{"formula": "W2MoS4Se2", "sg": "P-6m2", "xc": "DD-RSH-CAM", "calculated widest DOS gap near the Fermi level EF [eV]": 1.482, "calculated occupied-unoccupied gap [eV]": 1.482}
{"formula": "Al2O3", "sg": "Pbcn", "case": "vanadium at the Al position, 12.5% V substitution", "observed": "undoped Al2O3 (α (corundum), R-3c): band gap = 9.0 eV (approximate value)", "xc": "TPSSh", "calculated widest DOS gap near the Fermi level EF [eV]": 2.161, "calculated occupied-unoccupied gap [eV]": 2.161, "net spin magnetization integrated over the cell [μB]": 2, "largest local magnetic moment (spin contribution) [μB]": 1.823}
{"formula": "SrMg2H6", "sg": "P4/mmm", "case": "neutral vacancy on the H sublattice (site 1 of 3), 72-atom supercell", "xc": "DD-r2SCANH", "calculated widest DOS gap near the Fermi level EF [eV]": 2.168, "calculated occupied-unoccupied gap [eV]": 2.158, "net spin magnetization integrated over the cell [μB]": 1, "largest local magnetic moment (spin contribution) [μB]": 0.021}
{"formula": "Pb4Hf3TiO12", "sg": "Pm", "xc": "DFT (PBEsol)", "calculated widest DOS gap near the Fermi level EF [eV]": 2.755, "calculated occupied-unoccupied gap [eV]": 2.755}